perovskite BaTiO3 with 2 Sn for Ti in 8 formula units, one quasi-random cell, stress-free, space group Cm by r2SCAN+rVV10 (remark: not checked against measurements) → effective coordination number (ECoN) of Sn 6, maximum displacement of tin atoms from their ideal sites 0.04 Å, mean bond distance around Ti 1.943 Å, minimum bond length around Ti 1.839 Å, effective coordination number (ECoN) of Ti 5, maximum displacement of titanium atoms from their ideal sites 0.19 Å
bare Ru(0001) slab, C atom (in CO; bonded to O, and to 3 Ru of the surface) of reacted RuCpEt(CO)2 (split into C8H10ORu (on Ru) and CO (on Ru)), adsorbed at an areal density of 0.99/nm² by RPBE ΔSCF on r2SCAN+rVV10 geometries (remark: not checked against measurements; other products may be lower) → core-level C 1s binding-energy shift (relative to C bonded to O and Ru in gaseous RuCpEt(CO)2, after adding the adsorbate-free surface's work function) -2.62 eV
a-Ga-Zn-O (cation ratio Ga:Zn = 5:1), Ga atom (neighbours O at 1.89, 1.89 and 1.91 Å; H at 1.84 Å; nearest metal Ga at 2.63 Å; 1.7 Å from the defect) at an O vacancy holding one H (charge 0; as H on metal; the missing O was bonded to 3 Ga; nearest metals Ga at 1.7 Å, Ga at 1.9 Å, Ga at 2.1 Å, Ga at 3.4 Å and Ga at 3.5 Å) by LAK on r2SCAN geometries (remark: a learned potential made the glass; it may ionize in a larger cell; this form is never the stable one in HSE06) → s-like net spin within the atom's PAW radius 0.041 electrons, p-electron spin moment of the atom within its PAW sphere 0.041 electrons, d spin density integrated over the atom's PAW sphere 0.010 electrons
Zn solute atom at the Σ9 (221) symmetric tilt grain boundary about the [1-10] axis in body-centred cubic Mo, one segregated atom for every 0.89 nm² of boundary by PBEsol (remark: only its sign in r2SCAN was checked against measurements) → ΔW_sep per solute atom (Rice-Wang), solute at the most stable site of either fracture surface, negative for embrittlement -0.78 eV
C15 Os2La, DFT-r2SCAN optimised crystal structure by PBEsol + Boltzmann transport with a constant mean free path (remark: the same calculation in r2SCAN missed its lab check) → apparent carrier concentration from the magnitude of the mean Hall coefficient at 295 K 2.37 ×10²² cm⁻³, μH/λ at 295 K (mean free path λ in nm) 2.45 cm²/Vs
the gas-phase dissociation CClI2 → CClI + I by ωB97M-V//ωB97X-D3(BJ) (remark: not checked against measurements) → bond dissociation energy at 0 K 1.71 eV
amorphous mixed oxide of indium, gallium and zinc in the atomic proportions 1:1:4, O atom (bonded to 1 In, 1 Ga and 1 Zn; 3.66 Å from the defect) at an O vacancy holding two H (charge +2; as one H on metal and a hydroxyl; the missing O was bonded to 2 Ga and 1 Zn; nearest metals Ga at 1.8 Å, Zn at 1.9 Å, Ga at 2.0 Å, Ga at 3.2 Å and Ga at 3.4 Å) by r2SCAN (remark: such values missed their lab check; a learned potential made the glass) → ¹⁷O QCC (C_Q) -4.41 MHz, asymmetry parameter η of the electric field gradient tensor 0.84
N on O's site in amorphous In-Zn oxide (In:Zn = 5:1), at an O site originally bonded to Zn at 1.87 Å, Zn at 1.91 Å, In at 2.03 Å by HSE06 (relaxed in HSE06) (remark: a learned potential made the glass; not checked against measurements, and a related check on crystals missed; the RPA puts such levels lower in energy; one site in one model) → (+/-) CTL below the CBM 0.09 eV
gas-phase reaction AlHMe2 + H2O → AlHMe(OH) + CH4 by ωB97M-V//PBE0-D3(BJ) (remark: not checked against measurements; the reactants first form a complex; the barrier from the reactants' complex may be much higher) → Δ‡H (one step, 298 K, from separated reactants) -12.1 kJ mol⁻¹, single-step Gibbs energy of the transition state relative to separated reactants at 298 K and 1 bar 34 kJ mol⁻¹, single-step Gibbs energy of the transition state relative to separated reactants at 500 K and 1 bar 64 kJ mol⁻¹, single-step Gibbs energy of the transition state relative to separated reactants at 700 K and 1 bar 94 kJ mol⁻¹
B(CH3)3 + AlCl3 → BCl(CH3)2 + Al(CH3)Cl2 (gas-phase ligand exchange) by r2SCAN-D4//ωB97X-D3(BJ) (remark: not checked against measurements; the saddle lies below the separated products) → enthalpy of the singlet transition state relative to the separated reactants at 298 K 15.4 kJ mol⁻¹
aqueous conversion of [Sr(OH)2(H2O)6] (distorted square antiprismatic, singlet) to [Sr(OH)2(H2O)5] (capped trigonal prismatic, singlet), atom balance closed with H2O(liq) by r2SCAN-D4/SMD//B3LYP-D4 with no outer waters (remark: not checked against measurements) → change in standard Gibbs free energy at 25 °C 0.9 kJ mol⁻¹
gas-phase ligand exchange Pt(acac)2 + SiH2Cl2 → Pt(acac)Cl + SiH2ClOC(CH3)(CHC(CH3)(O)), acac: acetylacetonate by PBE0-D3(BJ)//ωB97X-D3(BJ) (remark: not checked against measurements) → relative enthalpy ΔH of the singlet TS in step 2 of 2 at 298 K (separated reactants as zero) 84.7 kJ mol⁻¹
monoclinic HfO2 (P21/c), Ti on Hf's site next to interstitial H, charge 0, spin 1/2, about C1 symmetry by DD-PBE0 on HSE06 geometries → sum of H atomic spin populations 0.01 electrons, sum of Hf atomic spin populations 0.02 electrons, sum of O atomic spin populations 0.08 electrons, sum of Ti atomic spin populations 0.90 electrons
oxygen ad-atom on a free-standing WSi2N4 sheet one layer thick by HSE06 (remark: such sites, shapes and spins missed their lab check) → net magnetic moment from spin at q = -2 0.0 Bohr magnetons, nearest-neighbour O–Si distance in charge state -2 1.53 Å, perpendicular height of the O atom above the sheet's outermost atomic plane for q = -2 2.35 Å, net atomic charge of O from Bader analysis, charge state -2 -1.61 e
gas-phase dissociative attachment (e + Ru(CO)4(PF3) → CO + Ru(CO)3(PF3)⁻) by r2SCAN-D4//ωB97X-D3(BJ) (remark: not checked against measurements) → reaction threshold energy from thermochemistry at 0 K -0.69 eV
Cu(111) (clean surface), reaction SiH3(NiPr2) → C6H16NSi* + H* (by C-H scission; SiH3(NiPr2) = (diisopropylamino)silane), supercell area of 0.88 nm² by r2SCAN+rVV10 (remark: not checked against measurements) → reaction energy to the adsorbed products, relative to the separated reactants -0.37 eV
SrTiO3 perovskite, (110) film clamped to the lattice of BaSnO3, space group Cc, pseudocubic axes a ≤ b by LDA (remark: the same calculation in PBEsol on the r2SCAN+rVV10 structure missed its lab check) → optical dielectric constant along the a axis 5.62, b-axis optical permittivity 5.62, ε^∞_cc 5.18
Cl adsorbed on a freestanding phosphorene monolayer by rev-vdW-DF2 (remark: not checked against measurements) → binding energy of the free neutral atom to the sheet (positive if bound) 1.81 eV
COH_ads → CO_ads + H_ads on silicon-terminated NbSi2(10-12) by rev-vdW-DF2 → O-H bond length in the transition state (breaking bond) 1.28 Å, abs(ν_imag) at the TS, rigid slab 1292 cm^-1, Bader charge on the adsorbate in the transition state (net) -1.46 e, ZPE(TS) − ZPE(reactant state) -0.18 eV
amorphous InGaZnO4 surface with an OH density of 6.9 nm⁻², MoO2Cl2 adsorbed on a full inhibitor layer of aniline (bound by aniline + OH* → C6H6N* + H2O; 4.3 per nm²), supercell area of 1.16 nm² by transition-state theory on HSE06-D3(BJ)//r2SCAN+rVV10 (remark: not checked against measurements; one patch of a glass that a learned potential made; the slab has a lower form; with estimated vibrations) → Arrhenius E_des for intact molecular desorption at 400 °C 0.58 eV, log10(k_des/s⁻¹) for molecular desorption at 250 °C 10.8, log10(k_des/s⁻¹) for molecular desorption at 400 °C 12.1, log10(k_des/s⁻¹) for molecular desorption at 550 °C 12.8
dried a-SiO2 with strained, exposed Si sites and 1.4 free OH/nm², reaction GeCl4 → GeCl3* + Cl* (opening one of the surface's Si-O bonds), supercell area of 1.45 nm² by rev-vdW-DF2//r2SCAN+rVV10 (remark: not checked against measurements; one patch of a glass that a learned potential made; the slab has a lower form) → reaction energy to the adsorbed products, relative to the separated reactants -0.86 eV
the gas-phase reaction ZnH(NHtBu) → Zn + tBuNH2 by transition-state theory on CCSD(T)//PBE0-D3(BJ) (remark: not checked against measurements) → log10 of the first-order rate coefficient at the high-pressure limit, in s⁻¹, at 200 °C -14.5, log10 of the first-order rate coefficient at the high-pressure limit, in s⁻¹, at 300 °C -9.6, log10 of the first-order rate coefficient at the high-pressure limit, in s⁻¹, at 400 °C -6.2
loss of one H atom from adsorbed NH3 to the Rh(111) surface, leaving NH2* and H*, at a NH precoverage of 7.9 per nm², A = 1.01 nm² by rev-vdW-DF2 (remark: this method missed its lab check on clean surfaces' barriers; the layer rearranges into a higher form than its reference, and a lower one may exist; it binds differently on the clean surface) → change in apparent activation energy relative to the clean surface, both measured from the gas phase 0.68 eV
wurtzite GaN with Y on 16.7% of the cation sites, (0001) film at -1% biaxial strain, one quasi-random Ga40Y8N48 cell, uniform polarization reversal through the layered hexagonal structure by r2SCAN+rVV10 (remark: this method missed its lab check; real films switch at far lower fields) → Ec (intrinsic, max. path slope, forward) 39.9 MV/cm, intrinsic coercive field for backward switching, from the steepest slope of the energy path 39.7 MV/cm